First-principles data

Q: What does HSE06 ΔSCF on r2SCAN+rVV10 geometries give for a surface Hf atom (bonded to 6 O, and to O of the adsorbate; 1.1 Å below the adsorbate-free surface's top heavy atom) beside intact adsorbed MoO2Cl2 on HfO2(001) (monoclinic, hydroxylated, bridging OH at 7.6 nm⁻²) (0.95 nm⁻² coverage) (remark: its lab check passed, but had no case like this; less sure for a transition metal in a compound)?
A: The core-level Hf 4f7/2 binding-energy shift (relative to the substrate's own line) is 0.40 eV.